DFT results

P63/mmc WSe2(0001) on P63/mmc BN(0001) / r²SCAN+rVV10 with HSE06 band edges / valence offset (film less substrate): 1.67 eV / conduction offset (film less substrate): -2.43 eV
Fm-3m NaF(100) on P-3m1 Cs2PtC2(11-20) / r²SCAN+rVV10 / work of separation: 0.330 J/m² / shortest distance across: 2.94 Å / interface dipole: 0.157 eV
monoclinic TlCuTiTe₃ (P2₁/m) / DFT-r2SCAN / net moment: 0.00 μB per atom
KZnF₃(100)/Cu₃NbSe₄(100) interface / r²SCAN+rVV10 / shortest distance across: 1.92 Å
Fm-3m YH2(111) on Fm-3m CaF2(111), fit 2 / r²SCAN+rVV10 (remark: this method failed a lab check: work of separation) / work of separation: 0.533 J/m²
orthorhombic HfMoB₂ (Amm2) / DFT-r2SCAN / bulk modulus: 256 GPa
cubic MnNb₃N₃ (Pm3̄m) / DFT-r2SCAN / density: 7.64 g/cm³ / energy above competing phases: 195 meV/atom / cohesive energy: 6.22 eV/atom / states at Fermi level: 0.27 per eV per atom
GaAs(110)/ferroelectric orthorhombic HfO₂(110) interface / r²SCAN+rVV10 / work of separation: 0.848 J/m² / shortest distance across: 1.85 Å / interface dipole: 1.90 eV
tetragonal YHf₈Ga₃ (P4/mmm) / DFT-r2SCAN / density: 11.71 g/cm³ / energy above competing phases: 153 meV/atom / cohesive energy: 5.50 eV/atom / states at Fermi level: 0.94 per eV per atom
NiSi₂(110)/1L antimonene / r²SCAN+rVV10 with HSE06 band edges (remark: this method failed a lab check: a barrier's change between two contacts, against spectra) / electron barrier: 0.725 eV / hole barrier: 0.745 eV
Fm-3m TiN(100) on Cmc21 WP2(010) / r²SCAN+rVV10 / work of separation: 1.18 J/m² / shortest distance across: 2.55 Å / contact potential: -2.23 eV
Pnma NaMgF3(001) on P-62m CaP(10-10) / r²SCAN+rVV10 / work of separation: 1.66 J/m² / shortest distance across: 2.26 Å / interface dipole: 0.331 eV
Al₀.₉₃₇₅Ga₀.₀₆₂₅P₀.₇₅Sb₀.₂₅/AlP on a (110) Al₀.₉₃₇₅Ga₀.₀₆₂₅P₀.₇₅Sb₀.₂₅ substrate / HSE06 + SOC / electron barrier from the first layer into the second: -0.0829 eV / hole barrier from the first layer into the second: 0.606 eV / calculated first layer's gap: 1.53 eV / calculated second layer's gap: 2.06 eV
Ca₂N/1L WSi₂N₄ / r²SCAN+rVV10 with HSE06 band edges (remark: this method failed a lab check: a barrier's change between two contacts, against spectra) / electron barrier: -0.0536 eV / hole barrier: 2.75 eV
rhombohedral Ca₄Bi₂O₉ (R32) / DFT-r2SCAN / bulk modulus: 97 GPa
Ir(001) coating on polar orthorhombic hafnia-type HfO₂(210) / r²SCAN+rVV10 (remark: this method failed a lab check: a work of adhesion's change between two substrates) / work of separation: 2.05 J/m² / work of adhesion (at most twice the metal's surface energy): 2.05 J/m² / contact angle: 115 degrees
cubic HgGa₂O₄ (Fd3̄m) / DFT-HSE06 / complexity factor of the electrons in HSE06: 1 / electron mass in HSE06, in the lightest direction: 0.22 mₑ / electron mass in HSE06, in the heaviest direction: 0.22 mₑ / assured complexity factor of the electrons in HSE06: 1 / assured density-of-states mass of the electrons in HSE06: 0.21 mₑ / least vertical distance from the electrons' band to the next, near its edge, in HSE06, up to 5 eV: 3.60 eV
Zn(0001) coating on Hf-terminated SrHfO₃(010) / r²SCAN+rVV10 (remark: this method failed a lab check: a work of adhesion's change between two substrates) / work of separation: 0.810 J/m² / work of adhesion (at most twice the metal's surface energy): 0.811 J/m² / contact angle: 66.1 degrees
monoclinic ScTi₁₄Re₅OsB₁₈ (Pm) / DFT-r2SCAN / energy of formation: -0.91 eV per atom
NaCl(100)/LaOF(100) junction, lattice match 2 / r²SCAN+rVV10 with HSE06 band edges / valence offset (film less substrate): -0.563 eV / conduction offset (film less substrate): -0.271 eV
cubic Zr₂W₃Si(331) surface (P4₃32) / DFT-r2SCAN / surface energy: 2.63 J/m²
NaF(100)/cubic C(100) interface / r²SCAN+rVV10 / work of separation: 0.251 J/m² / shortest distance across: 2.98 Å / interface dipole: -0.253 eV
Ni(110)/AlSb(110) stack / r²SCAN+rVV10 with HSE06 band edges (remark: this method failed a lab check: a barrier's change between two metals on one substrate) / electron barrier: 1.00 eV / hole barrier: 0.554 eV
Cu(111)/K₂Te(111) interface / r²SCAN+rVV10 / shortest distance across: 2.66 Å / interface dipole: 3.48 eV